DFT results

HBr-modified Si(100) (3.4 HBr nm⁻² added to the bare p(2×2) buckled-dimer surface), recoil ejection of SiBr from the surface, kick along the outward normal to the group SiBr as a whole, which has 3 Si-Si bonds to the surface and whose Si lies 2.07 Å below the highest atom, 1.18 nm² cell at 0 K, one trajectory after a recoil of 19.03 eV; r2SCAN molecular dynamics; normal component of the SiBr kinetic energy after 72.39 fs: 9.62 eV; normal component of the SiBr kinetic energy after 84.35 fs: 8.93 eV; normal component of the SiBr kinetic energy after 96.89 fs: 8.44 eV; normal component of the SiBr kinetic energy after 109.94 fs: 8.07 eV; normal component of the SiBr kinetic energy after 123.14 fs: 7.90 eV